{"compound": "Si(100)-(2×1) with every dimer capped by one OH and one H, the OH groups aligned on one side of the row", "system": "C atom (in C9H24HfN3; bonded to 3 H and C; one of 3 alike) of the adsorbed product of the step O-H* + Hf(NEtMe)4 → O-Hf(NEtMe)3* + HNEtMe, coverage = 0.85/nm2", "method": "r2SCAN ΔSCF on r2SCAN+rVV10 geometries", "remark": "not checked against measurements; the product may have lower forms", "C 1s core-level shift vs. C bound to 3 H and another C in gas-phase TEMAH [eV]": -0.75, "initial-state part of the C 1s shift (relative to C bonded to 3 H and C in gaseous Hf(NEtMe)4) [eV]": 0.40, "final-state (screening) part of the C 1s shift (relative to C bonded to 3 H and C in gaseous Hf(NEtMe)4) [eV]": -1.15}
{"compound": "amorphous HfO₂ with 6.7 OH groups/nm²", "system": "C atom (in C3H9Si; bonded to 3 H and Si; one of 3 alike) of the adsorbed product of the step O-H* + SiMe3(NMe2) → O-SiMe3* + HNMe2, coverage = 0.84/nm2", "method": "HSE06 ΔSCF on r2SCAN+rVV10 geometries", "remark": "not checked against measurements; one small patch, and a learned potential made the glass; the product may have lower forms", "C 1s core-level shift relative to C bonded to 3 H and one Si in gas-phase SiMe3(NMe2) [eV]": -1.16}
{"compound": "4H-SiC", "space_group": "P63mc", "system": "Mg on Si's site next to interstitial C, 4H polytype, charge 0, on the Si site with 4 C at 1.88 to 1.89 Å and the C site with 4 Si at 1.88 to 1.90 Å, atom: C with 1 C at 1.24 Å, 2 Si at 1.88 to 1.91 Å and 1 Mg at 2.26 Å, part of the defect", "method": "HSE06 ΔSCF on r2SCAN geometries", "remark": "such values missed their lab check; less sure, as charge may have moved towards the hole", "ΔEB(C 1s) relative to the perfect-crystal C site average [eV]": 1.41}
{"compound": "SiO₂/4H-SiC(11̄00) stack", "system": "C atom (bonded to 3 Si at 1.78 to 1.79 Å; 0.0 Å from the defect's centre; 0.2 Å into the 4H-SiC from the interface) at a C dangling bond (backed by three Si) (charge -1; 0.2 Å into the 4H-SiC from the interface) in a stack", "method": "PBEsol ΔSCF on HSE06 geometries", "remark": "atoms' shifts narrowly missed their lab check; one small model of the interface", "C 1s core-level shift relative to the same atom in the defect-free structure [eV]": -2.30, "C 1s core-level shift in the initial-state approximation, with respect to the same atom in the absence of the defect [eV]": -1.85, "final-state term of ΔEB(C 1s) relative to the same atom in the defect-free model [eV]": -0.45}
{"compound": "TiSi₂(001) (Strukturbericht C54, clean surface)", "system": "C atom (in C3H9Si; bonded to 3 H and Si, and to Ti of the surface) of reacted SiHMe3 (split into C3H9Si (on Si and Ti) and H (on Si and Ti)), coverage = 0.64/nm2", "method": "RPBE ΔSCF on r2SCAN+rVV10 geometries", "remark": "not checked against measurements; the thin slab distorts; the surface is metastable, as it has a lower form; other products may be lower", "core-level C 1s binding-energy shift (relative to C bonded to 3 H and Si in gaseous SiHMe3, after adding the adsorbate-free surface's work function) [eV]": -1.66}
{"compound": "Ru(0001) with one hcp-bound O atom per four top-layer Ru atoms (2×2 periodicity)", "system": "C atom (in C3H9Si; bonded to 3 H and Si; one of 3 alike) of reacted SiMe3Cl (split into C3H9Si (on O) and Cl (on Ru)), coverage = 0.99/nm2", "method": "RPBE ΔSCF on r2SCAN+rVV10 geometries", "remark": "not checked against measurements; other products may be lower", "chemical shift of the carbon 1s binding energy relative to C with 3 H and one Si as neighbours in chlorotrimethylsilane vapour, with the surface's pre-adsorption work function added [eV]": -1.14}
{"compound": "bare β-Ga₂O₃ (010) surface", "system": "C atom (in C5HF6O2; bonded to 3 F and C; C-F 1.33 to 1.35 Å, C-C 1.56 Å) of reacted hexafluoroacetylacetone (enol) (split into C5HF6O2 (on Ga and O) and H (on O)), coverage = 0.73/nm2", "method": "r2SCAN ΔSCF on r2SCAN+rVV10 geometries", "remark": "not checked against measurements; the surface is metastable, as it has a lower form; other products may be lower", "chemical shift of the carbon 1s binding energy relative to carbon bound to 3 F and C in Hhfac vapour, with its heavy neighbours 1.32, 1.34, 1.35 and 1.54 Å away [eV]": -1.31, "initial-state part of the C 1s shift (relative to C bonded to 3 F and C in gaseous Hhfac, 1.32, 1.34, 1.35 and 1.54 Å from its heavy neighbours) [eV]": -0.21, "final-state (screening) part of the C 1s shift (relative to C bonded to 3 F and C in gaseous Hhfac, 1.32, 1.34, 1.35 and 1.54 Å from its heavy neighbours) [eV]": -1.10}
{"compound": "β-trisilicon tetranitride", "system": "C_{N}–Oᵢ pair, charge -1, on the N site with 3 Si at 1.73 to 1.74 Å, atom: C with 1 O at 1.49 Å and 3 Si at 1.84 Å, part of the defect", "method": "r2SCAN ΔSCF", "remark": "such values missed their lab check", "C 1s core-level binding energy shift relative to substitutional C on the Si site in charge state 0 [eV]": -5.94, "C 1s BE shift due to initial-state effects, relative to the C-on-Si defect at q = 0 [eV]": -5.90, "final-state contribution to the C 1s core-level shift relative to C on the Si site in charge state 0 [eV]": -0.04}
{"compound": "p(2×1)-O/Mo(110) (0.5 ML, threefold hollow)", "system": "C atom (bonded to 3 F and C; one of 2 alike) of intact adsorbed hexafluoroacetylacetone (enol), coverage = 0.89/nm2", "method": "PBEsol ΔSCF on r2SCAN+rVV10 geometries", "remark": "not checked against measurements; at best metastable, as a reacted form is lower", "core-level C 1s binding-energy shift (relative to C bonded to 3 F and C in gaseous Hhfac, 1.34, 1.34, 1.34 and 1.52 Å from its heavy neighbours, after adding the adsorbate-free surface's work function) [eV]": -2.25}
{"compound": "dried a-SiO₂ with strained, exposed Si atoms and 1.4 free OH groups per nm²", "system": "C atom (in C2H5; bonded to 3 H and C) of reacted AlEt3 (split into C4H10Al (on O) and C2H5 (on Si)), coverage = 0.69/nm2", "method": "r2SCAN ΔSCF on r2SCAN+rVV10 geometries", "remark": "not checked against measurements; one small patch, and a learned potential made the glass; the surface is metastable, as it has a lower form; other products may be lower", "C 1s BE shift from gas-phase Et3Al (reference atom: C bonded to 3 H and C) [eV]": 0.28, "initial-state part of the C 1s shift (relative to C bonded to 3 H and C in gaseous AlEt3) [eV]": 1.05, "final-state (screening) part of the C 1s shift (relative to C bonded to 3 H and C in gaseous AlEt3) [eV]": -0.77}
{"compound": "pristine tungsten (110) substrate", "system": "C atom (bonded to 2 H, C and S) of intact adsorbed EtSH, coverage = 0.88/nm2", "method": "RPBE ΔSCF on r2SCAN+rVV10 geometries", "remark": "not checked against measurements; at best metastable, as a reacted form is lower", "core-level C 1s binding-energy shift (relative to C bonded to 2 H, C and S in gaseous EtSH, after adding the adsorbate-free surface's work function) [eV]": -1.72}
{"compound": "ZrO₂(1̄11) (monoclinic, hydroxylated, bridging OH at 4.5 nm⁻²)", "system": "C atom (bonded to H and 2 C) of intact adsorbed hexafluoroacetylacetone (enol), coverage = 0.75/nm2", "method": "HSE06 ΔSCF on r2SCAN+rVV10 geometries", "remark": "not checked against measurements; at best metastable, as a reacted form is lower; a bond of the surface opens", "C 1s BE shift from C bonded to H and 2 C in Hhfac vapor [eV]": -2.10}
{"compound": "C", "space_group": "Fd-3m", "system": "interstitial O, charge 0, atom: C with 4 C at 1.46 to 1.55 Å, 3.2 Å from the defect", "method": "PBEsol ΔSCF on r2SCAN geometries", "remark": "such values missed their lab check", "C 1s binding energy shift with respect to the pristine bulk [eV]": -0.25}
{"compound": "pristine copper (111) substrate", "system": "C atom (in C2H5Zn; bonded to 2 H, C and Zn) of reacted ZnEt2 (split into C2H5Zn (on Cu) and C2H5 (on Cu)), coverage = 0.67/nm2", "method": "r2SCAN ΔSCF on r2SCAN+rVV10 geometries", "remark": "not checked against measurements; other products may be lower", "core-level C 1s binding-energy shift (relative to C bonded to 2 H, C and Zn in gaseous ZnEt2, after adding the adsorbate-free surface's work function) [eV]": -1.44, "initial-state part of the C 1s shift (relative to C bonded to 2 H, C and Zn in gaseous ZnEt2, after adding the adsorbate-free surface's work function) [eV]": 0.72, "final-state (screening) part of the C 1s shift (relative to C bonded to 2 H, C and Zn in gaseous ZnEt2, after adding the adsorbate-free surface's work function) [eV]": -2.16}
{"compound": "Al2O3 on 4H-SiC(0001)", "system": "C atom (bonded to 1 H at 1.09 Å and 3 Si at 1.86 to 1.88 Å; 0.9 Å into the 4H-SiC from the interface at the C face (000-1) of 4H-SiC) in a stack", "method": "PBEsol ΔSCF on HSE06 geometries", "remark": "atoms' shifts narrowly missed their lab check; one small model of the interface", "C 1s core-level shift with respect to the mean binding energy in the 4H-SiC interior [eV]": 0.32, "initial-state C 1s CLS relative to the 4H-SiC interior mean [eV]": -0.01, "final-state part of the C 1s CLS (vs. 4H-SiC interior mean) [eV]": 0.33}
{"compound": "bare NiSi (010) substrate (Pnma axes, b < a, c)", "system": "C atom (in CH3; bonded to 3 H, and to Si of the surface) of reacted AlMe2Cl (split into CH3AlCl (on Ni and Si) and CH3 (on Si)), coverage = 0.89/nm2", "method": "PBEsol ΔSCF on r2SCAN+rVV10 geometries", "remark": "not checked against measurements; the thin slab distorts; the surface is metastable, as it has a lower form; other products may be lower", "C 1s core-electron binding energy shift (ΔCEBE) relative to C attached to 3 H and Al in an isolated (CH3)2AlCl molecule, once the adsorbate-free surface's work function is added [eV]": -1.68}
{"compound": "Ir(111), with a quarter layer of O in fcc hollows (2×2)", "system": "C atom (bonded to H and 2 C; C-C 1.36 to 1.47 Å; one of 2 alike) of intact adsorbed MgCp2, coverage 0.98 per nm²", "method": "RPBE ΔSCF on r2SCAN+rVV10 geometries", "remark": "not checked against measurements; partly dissociated, with a bond stretched by over 18%", "core-level C 1s binding-energy shift (relative to C bonded to H, 2 C and Mg in gaseous MgCp2, after adding the adsorbate-free surface's work function) [eV]": -0.96}
{"compound": "hydroxylated α-Al2O3(0001), with 15.3 bridging OH per nm²", "system": "C atom (in C10H24MoN3; bonded to 3 H and C; one of 6 alike) of the adsorbed product of the step O-H* + Mo(NtBu)2(NMe2)2 → O-Mo(NtBu)2(NMe2)* + HNMe2, coverage 0.73 per nm²", "method": "r2SCAN ΔSCF on r2SCAN+rVV10 geometries", "remark": "not checked against measurements; the product may have lower forms", "core-level C 1s binding-energy shift (relative to C bonded to 3 H and C in gaseous Mo(NtBu)2(NMe2)2) [eV]": -0.58, "initial-state part of the C 1s shift (relative to C bonded to 3 H and C in gaseous Mo(NtBu)2(NMe2)2) [eV]": 0.14, "final-state (screening) part of the C 1s shift (relative to C bonded to 3 H and C in gaseous Mo(NtBu)2(NMe2)2) [eV]": -0.72}
{"compound": "bare Rh(111)", "system": "C atom (bonded to 2 H, and to 3 Rh of the surface) of intact adsorbed CH2, coverage 1.01 per nm²", "method": "r2SCAN ΔSCF on r2SCAN+rVV10 geometries", "remark": "not checked against measurements; at best metastable, as a reacted form is lower", "C 1s CLS relative to C coordinated to 4 H in an isolated CH₄ molecule, with the pre-adsorption surface work function added [eV]": -2.06, "initial-state component of the C 1s XPS chemical shift with respect to C coordinated by 4 H in gaseous CH₄, after addition of the adsorbate-free substrate's work function [eV]": 2.82, "screening contribution ΔE_scr to the C 1s XPS shift from C with 4 H nearest neighbours in CH₄ vapour, after adding the surface's pre-adsorption work function [eV]": -4.88}